CrCo₂Si Heusler alloy was studied in DFT-LDA, where its density of electronic states g(E) within roughly 0.4 eV on either side of the Fermi level equals 0.885 states/eV per atom, its spin polarisation in the vicinity of the Fermi level equals 46.05 % and its highest spin moment of any atom equals 1.967 μB.

Within GGA-PBEsol, Cu₇Au₂Zn₃ in P321, trigonal is found to have a density of electronic states g(E) within roughly 0.4 eV on either side of the Fermi level of 0.292 states/eV per atom.